First-principles data

When MnRb2F5 [P4/mmm, No. 123] is calculated with r2SCAN+rVV10, the net magnetization is 0.0 Bohr magnetons per atom. We ran r2SCAN meta-GGA on PtRb2As2 [P21/c, No. 14] and found that its net magnetization is 0.0 Bohr magnetons per atom. We ran r2SCAN+U on Ti2Na2O5 [Fdd2, No. 43] and found that its net magnetization is 0.0 Bohr magnetons per atom. We ran r2SCAN meta-GGA on Cu3OsHo4 [Pm, No. 6] (remark: 4f moments left out) and found that its net magnetization is 0.0 Bohr magnetons per atom.